{"compound": "initially bare Si(111), with adatoms and rest atoms (2×2), after adsorbing 7.8 F per nm²", "system": "reaction F(g) → F(surface), 1.53 nm² cell", "method": "HSE06//r2SCAN+rVV10", "remark": "r2SCAN+rVV10 missed its lab check on metals; a rebuilt layer, which a real surface needn't reach", "avg. reaction energy, zero to current coverage [eV]": -5.43}
{"compound": "F-covered Rh(100) at a coverage of 27.9 F atoms/nm², starting from the clean surface", "system": "reaction 1/2 F2(g) → F(surface), 1.15 nm² surface cell", "method": "rev-vdW-DF2//r2SCAN+rVV10", "remark": "r2SCAN+rVV10 missed its lab check; a rebuilt layer, which a real surface needn't reach; its electronic state is in doubt; r2SCAN+rVV10's magnetism here may be an artefact", "avg. reaction energy, zero to current coverage [eV]": -2.14, "interval-averaged reaction energy (coverage from 20.9/nm² to the current coverage) [eV]": -1.78}